We ran r2SCAN+rVV10 on WRh8 [I4/mmm] and found that its electronic DOS in a window of about ±0.4 eV centered on the Fermi energy is 0.956 states/eV per atom.

We ran HSE06+D3(BJ) on substitutional gadolinium on the tantalum site (site 2 of 2) in 4Hb-TaS2 (25% Gd doping) (remark: doubtful: the cells may be in different spin or electronic states, so their differences needn't come from the stated change) and found that its electronic DOS in a window of about ±0.4 eV centered on the Fermi energy is 0.390 states/eV per atom, its degree of spin polarisation around E_F is 36.18 % and its total spin moment per cell is 5.526 Bohr magnetons.

When a neutral Al vacancy in Sc3Zn9Al2 [C2/m] (28-atom cell) is calculated with DFT (PBEsol), the electronic DOS in a window of about ±0.4 eV centered on the Fermi energy is 0.508 states/eV per atom.

We ran r2SCAN+D3(BJ) on neutral interstitial selenium in PtSSe [P3m1] (36-atom supercell) and found that its electronic DOS in a window of about ±0.4 eV centered on the Fermi energy is 0.169 states/eV per atom.

We ran HSE12 on Ti4AlC3 [P63/mmc] and found that its electronic DOS in a window of about ±0.4 eV centered on the Fermi energy is 0.182 states/eV per atom.

When O substituting for N (site 3 of 6) in TaW2N3 [P3m1] (1 in 24) is calculated with r2SCAN meta-GGA, the electronic DOS in a window of about ±0.4 eV centered on the Fermi energy is 0.591 states/eV per atom.

When HfZrTaTe4Se2 [Cm] is calculated with HSE06+D3(BJ), the electronic DOS in a window of about ±0.4 eV centered on the Fermi energy is 0.306 states/eV per atom and the ΔE_mix vs. Cm HfZrTaTe6 and Cm HfZrTaSe6 is 3.349 meV atom⁻¹.

When Ga substituting for Ge (9-fold site) in Y5Ge6 [Cmmm] (16.7% Ga) is calculated with HSE06 hybrid DFT, the electronic DOS in a window of about ±0.4 eV centered on the Fermi energy is 0.402 states/eV per atom.

We ran DFT (PBEsol) on a neutral tellurium-on-selenium antisite defect in Pb2CdSe2Te [Immm] (30-atom supercell) and found that its electronic DOS in a window of about ±0.4 eV centered on the Fermi energy is 0.143 states/eV per atom.

When Mg6Bi2N [Fm-3m] is calculated with PBEsol+D3(BJ) (remark: doubtful), the electronic DOS in a window of about ±0.4 eV centered on the Fermi energy is 0.348 states/eV per atom.

When a neutral zirconium vacancy (next to 3 C) in Zr3AlCN [P-3m1] (36-atom supercell) is calculated with DFT (PBEsol), the electronic DOS in a window of about ±0.4 eV centered on the Fermi energy is 0.447 states/eV per atom.

When Sn3Ge3Si2 [R3m] is calculated with r2SCAN meta-GGA, the electronic DOS in a window of about ±0.4 eV centered on the Fermi energy is 0.135 states/eV per atom.

We ran r2SCAN meta-GGA on Pt2Si3 [P63/mmc] and found that its electronic DOS in a window of about ±0.4 eV centered on the Fermi energy is 0.262 states/eV per atom.

We ran DFT (PBEsol) on a neutral Ca vacancy in BaCaN4 [C2] (24-atom cell) and found that its electronic DOS in a window of about ±0.4 eV centered on the Fermi energy is 0.453 states/eV per atom.

We ran vdW-DF-cx on a neutral boron-on-cobalt antisite defect in La2Rh3Co2B4 [Fmmm] (33-atom supercell) and found that its electronic DOS in a window of about ±0.4 eV centered on the Fermi energy is 0.396 states/eV per atom.

When a neutral ruthenium vacancy in RuCu3Zn4 [P4/mmm] (32-atom supercell) is calculated with HSE06 hybrid DFT, the electronic DOS in a window of about ±0.4 eV centered on the Fermi energy is 0.279 states/eV per atom.

We ran optB88-vdW on Ti2Hf2MoC5 [R-3m] and found that its electronic DOS in a window of about ±0.4 eV centered on the Fermi energy is 0.248 states/eV per atom.

When substitutional tin on the platinum site in L1₁-ordered PtCu (12.5% Sn doping) is calculated with MS-B86bl, the electronic DOS in a window of about ±0.4 eV centered on the Fermi energy is 0.380 states/eV per atom.

We ran DFT (PBEsol) on Hf2Pt9Pd [P4/mmm] (remark: doubtful) and found that its electronic DOS in a window of about ±0.4 eV centered on the Fermi energy is 0.823 states/eV per atom.

When Au3Ag2 [P4/m] is calculated with HSE06 hybrid DFT, the electronic DOS in a window of about ±0.4 eV centered on the Fermi energy is 0.218 states/eV per atom.

We ran r2SCAN+rVV10 on substitutional potassium on the zirconium site in CdI2-type ZrTe2 (substitution level 1/9) and found that its electronic DOS in a window of about ±0.4 eV centered on the Fermi energy is 0.347 states/eV per atom.

When PdNi5PtGe4 [P3m1] is calculated with r2SCAN+SOC, the electronic DOS in a window of about ±0.4 eV centered on the Fermi energy is 0.529 states/eV per atom.

We ran r2SCAN meta-GGA on a neutral platinum-on-selenium antisite defect (site 3 of 5) in Pt4SSe5Te2 [P1] (24-atom supercell) and found that its electronic DOS in a window of about ±0.4 eV centered on the Fermi energy is 0.217 states/eV per atom.

We ran r2SCAN meta-GGA on substitutional cadmium on the copper site (site 1 of 2) in Ti8MnCu3 [P4/mmm] (substitution level 1/12) and found that its electronic DOS in a window of about ±0.4 eV centered on the Fermi energy is 0.945 states/eV per atom.

We ran r2SCAN+rVV10 on substitutional niobium on the molybdenum site in TaWMo2Co12 [P-6m2] (substitution level 1/6) and found that its electronic DOS in a window of about ±0.4 eV centered on the Fermi energy is 0.619 states/eV per atom, its degree of spin polarisation around E_F is -8.30 %, its total spin moment per cell is 17.29 Bohr magnetons and its maximum local spin moment is 0.756 Bohr magnetons.

We ran r2SCAN meta-GGA on a neutral Zr vacancy in HfZrPd4In2 [P-6m2] (32-atom cell) and found that its electronic DOS in a window of about ±0.4 eV centered on the Fermi energy is 0.581 states/eV per atom.

We ran r2SCAN meta-GGA on Ni4Bi2Sb2As3P [P1] and found that its electronic DOS in a window of about ±0.4 eV centered on the Fermi energy is 0.383 states/eV per atom and its ΔE_mix vs. P21 Ni2BiSbAs2 and P21 Ni2BiSbP2 is 0.024 meV atom⁻¹.

When Y2ScZn [P4mm] is calculated with r2SCAN meta-GGA, the electronic DOS in a window of about ±0.4 eV centered on the Fermi energy is 1.172 states/eV per atom.

When MgSc4In3 [Pmma] is calculated with rMS-RPBEl, the electronic DOS in a window of about ±0.4 eV centered on the Fermi energy is 0.778 states/eV per atom.

We ran MS0 on a neutral carbon vacancy (next to 6 Hf) in Hf5ZrC3N3 [Amm2] (24-atom supercell) and found that its electronic DOS in a window of about ±0.4 eV centered on the Fermi energy is 0.253 states/eV per atom.

We ran r2SCAN meta-GGA on Fe13Co3 [P4/mmm] and found that its electronic DOS in a window of about ±0.4 eV centered on the Fermi energy is 0.551 states/eV per atom, its degree of spin polarisation around E_F is -48.66 % and its maximum local spin moment is 2.836 Bohr magnetons.

We ran r2SCAN meta-GGA on Nb3WO6 [P1] (remark: doubtful: the cell's symmetry or starting geometry may have kept it from a lower structure) and found that its electronic DOS in a window of about ±0.4 eV centered on the Fermi energy is 0.610 states/eV per atom.